Simulation summary

[DFT (PBE)] Cd2Sb2O7 (Fd-3m): computed minimum vertical band gap = 0.762 eV